We ran DD-RSH-CAM on the point defect Ag_{Hf} in hafnon (hafnium(IV) silicate) and found that its shortest Ag–O bond length, q = +1 is 2.10 angstrom, its Ag displacement from the ideal lattice site, charge state +1 is 0.34 angstrom, its shortest Ag–O bond length, q = -1 is 2.12 angstrom, its Ag displacement from the ideal lattice site, charge state -1 is 0.32 angstrom, its shortest Ag–O bond length, q = -2 is 2.18 angstrom and its Ag displacement from the ideal lattice site, charge state -2 is 0.00 angstrom.